Simulation summary

compound; space group; system; theory; remark; engineering shear strain at the peak stress [%]
ZrO₂; P2₁/c; baddeleyite structure, a < b < c, β = 99°, (110)[001̄] shear, all other stress components relaxed; r2SCAN; not checked against measurements; 11
AlP; F4̄3m; sheared along [112̄] on (111), cell otherwise free to relax; PBEsol; "not checked against measurements; another distortion may set in much earlier"; 31.5
RhSi; P2₁3; B20 structure, shear strain on (001) in the [010] direction, with all other stresses relaxed; PBEsol; not checked against measurements; 15.8